DFT results

HfN2Zn (space group P3m1, no. 156), uniaxial [0001] strain of +1.5% by rev-vdW-DF2 → energy relative to the unstrained cell 2.699 meV/atom, uniaxial stress, positive in tension 4.862 GPa
YScIn2N4 (space group Pmm2), -3% uniaxial strain along [001] by r²SCAN → energy relative to the unstrained cell 11.58 meV/atom, uniaxial stress, positive in tension -9.617 GPa
Mg8SSeTe6 (space group Pm, no. 6), uniaxial [010] strain of -1% by r²SCAN → energy relative to the unstrained cell 0.403 meV/atom, uniaxial stress, positive in tension -0.415 GPa
BaCu2HfS4 (space group I222), -2.4% uniaxial strain along [100] by GGA-PBEsol → energy relative to the unstrained cell 2.848 meV/atom, uniaxial stress, positive in tension -1.662 GPa
Na2P2Th (space group P-3m1, no. 164), uniaxial [0001] strain of +3% by r²SCAN → energy relative to the unstrained cell 3.459 meV/atom, uniaxial stress, positive in tension 1.442 GPa
LiO4PZn (space group I-4, no. 82), uniaxial [100] strain of -1% by optB88-vdW+U → energy relative to the unstrained cell 0.262 meV/atom, uniaxial stress, positive in tension -0.550 GPa
In3SbSe2 (space group I4/mmm, no. 139), +2.4% strain along [110], no Poisson relaxation by MACE-MPA-0 (machine-learned potential) → energy relative to the unstrained cell 3.527 meV/atom, uniaxial stress, positive in tension 1.666 GPa
GeSi2 (space group P3m1, no. 156), uniaxial [0001] strain of +2.4% by Tersoff (force field) → energy relative to the unstrained cell 6.043 meV/atom, uniaxial stress, positive in tension 3.855 GPa
AsS3Zn (space group C2/m, no. 12), biaxially strained by +0.5% in the (001) plane by rVV10 → energy relative to the unstrained cell 0.436 meV/atom, mean in-plane stress, positive in tension 0.640 GPa
antifluorite K2Te, uniaxial [001] strain of +4.5% by SCAN → energy relative to the unstrained cell 4.343 meV/atom, uniaxial stress, positive in tension 0.890 GPa
As3Ga5PSb (space group R3m, no. 160), +2.25% strain along [11-20], no Poisson relaxation by PET-OMat-S (machine-learned potential) → energy relative to the unstrained cell 4.053 meV/atom, uniaxial stress, positive in tension 2.299 GPa
CdGaInSe2Te2 (space group C2, no. 5), uniaxial [001] strain of -2.4% by r2SCAN+SOC → energy relative to the unstrained cell 1.585 meV/atom, uniaxial stress, positive in tension -0.655 GPa
4H-S2Sn (space group P6_3mc, no. 186), biaxially strained by +2% in the (0001) plane by r2SCAN+rVV10 → energy relative to the unstrained cell 8.969 meV/atom, mean in-plane stress, positive in tension 3.034 GPa
C7Mo2Si2Ti3 (space group R3m, no. 160), biaxially strained by -0.75% in the (0001) plane by SevenNet-0 (machine-learned potential) → energy relative to the unstrained cell 0.850 meV/atom, mean in-plane stress, positive in tension -1.499 GPa
ilmenite-type CaO3Sn, biaxially strained by -1% in the (0001) plane by PET-OMAD-S (machine-learned potential) → energy relative to the unstrained cell 2.348 meV/atom, mean in-plane stress, positive in tension -2.838 GPa
Ag3Na3Sb2 (space group R-3m, no. 166), +2% strain along [0001], no Poisson relaxation by LDA → energy relative to the unstrained cell 1.389 meV/atom, uniaxial stress, positive in tension 0.989 GPa
Ba4OP2 (space group Cmce, no. 64), biaxially strained by -1% in the (001) plane by GGA-PBEsol → energy relative to the unstrained cell 1.130 meV/atom, mean in-plane stress, positive in tension -0.595 GPa
CMgN2 (space group P6_3/mmc, no. 194), strained +4.5% in shear between [1-100] and [0001] by r²SCAN → energy relative to the unstrained cell 0.394 meV/atom, shear stress 0.315 GPa
CoMn3Ni4 (space group P4/mmm, no. 123), uniaxial [110] strain of +1.6% by MEAM (force field) (remark: not the ground state) → energy relative to the unstrained cell 1.200 meV/atom, uniaxial stress, positive in tension 2.091 GPa
zinc-blende CdSe (space group F-43m), -1% biaxial strain in the (110) plane by LDA → energy relative to the unstrained cell 1.400 meV/atom, mean in-plane stress, positive in tension -0.811 GPa
Hg5MgSe4Te2 (space group P3m1, no. 156), (0001)-plane biaxial strain: +2%, cell clamped out of plane by LDA → energy relative to the unstrained cell 8.040 meV/atom, mean in-plane stress, positive in tension 2.147 GPa
As2BRb3 (space group C2/c, no. 15), strained +1.8% in shear between [001] and [010] by SevenNet-0 (machine-learned potential) (remark: doubtful: it relaxed to a cell whose proportions differ from the given one's by over 8%) → energy relative to the unstrained cell 0.191 meV/atom, shear stress 0.094 GPa
1T-HfS2 (space group P-3m1, no. 164), (0001)-plane biaxial strain: +1.5%, cell clamped out of plane by r2SCAN+D3(BJ) → energy relative to the unstrained cell 5.283 meV/atom, mean in-plane stress, positive in tension 2.612 GPa
Au3LiY4 (space group P4/mmm, no. 123), biaxially strained by +1.2% in the (001) plane by PET-OMat-S (machine-learned potential) → energy relative to the unstrained cell 1.812 meV/atom, mean in-plane stress, positive in tension 1.033 GPa
CaSn2 (space group P-3m1, no. 164), uniaxial [11-20] strain of +4.5% by HSE06 → energy relative to the unstrained cell 7.508 meV/atom, uniaxial stress, positive in tension 1.845 GPa
Rb2SCl6 (space group Fm-3m), -0.5% uniaxial strain along [111] by PET-OMat-S (machine-learned potential) → energy relative to the unstrained cell 0.051 meV/atom, uniaxial stress, positive in tension -0.108 GPa
Cd5Hg2S6Se (space group Imm2, no. 44), uniaxial [100] strain of -2% by PET-OMat-S (machine-learned potential) → energy relative to the unstrained cell 1.581 meV/atom, uniaxial stress, positive in tension -0.955 GPa
Al2BaGa2O8Sr (space group P-3, no. 147), biaxially strained by +0.5% in the (0001) plane by r2SCAN+SOC → energy relative to the unstrained cell 0.509 meV/atom, mean in-plane stress, positive in tension 1.159 GPa
Al3Ga3S3Se2Te (space group P31m, no. 157), biaxially strained by +2% in the (0001) plane by LDA → energy relative to the unstrained cell 6.320 meV/atom, mean in-plane stress, positive in tension 2.173 GPa
BaMg5P4 (space group P-3m1, no. 164), uniaxial [1-100] strain of +2.25% by vdW-DF2 → energy relative to the unstrained cell 1.052 meV/atom, uniaxial stress, positive in tension 0.795 GPa
rock salt ScSe, biaxially strained by +2% in the (001) plane by MACE-MPA-0 (machine-learned potential) → energy relative to the unstrained cell 9.144 meV/atom, mean in-plane stress, positive in tension 3.376 GPa
InN4Sc2Y (space group P4/mmm, no. 123), (001)-plane biaxial strain: +2%, cell clamped out of plane by MACE-MPA-0 (machine-learned potential) → energy relative to the unstrained cell 12.83 meV/atom, mean in-plane stress, positive in tension 7.591 GPa